DFT results

(C<sub>2</sub>H<sub>6</sub>)(CH<sub>4</sub>)(HCl)<sub>2</sub>(PBrF<sub>2</sub>) in P1, (101) slab | r2SCAN+rVV10 (remark: perhaps lowered by a distortion) | E<sub>surf</sub>: 0.07 J m⁻²
Sc<sub>2</sub>Al<sub>4</sub>WO<sub>12</sub> in R-3 | DFT-r2SCAN (remark: without LO-TO splitting) | maximum zone-center phonon frequency (no LO-TO splitting): 884 cm-1